| Compound | Space group | System | Method | Remark | Solution energy (against bulk Pt) [eV] |
|---|---|---|---|---|---|
| WC | P6̄m2 | Pt at an interstitial site | r²SCAN | not checked against measurements; it pushes an atom of C off its site | 11.98 |